LaRhSi (space group P21/c, #14) / r²SCAN / La 5d electron count per atom (filled states): 2.0 / DOS-weighted average of E − EF over occupied La 5d states: -2.58 eV / La 4f electron count per atom (filled states): 0.2 / DOS-weighted average of E − EF over occupied La 4f states: -1.91 eV / Rh 4d electron count per atom (filled states): 8.4 / DOS-weighted average of E − EF over occupied Rh 4d states: -2.96 eV
MoCoP (space group P-62m, #189) / r²SCAN / volume per atom: 12.0 Å³/atom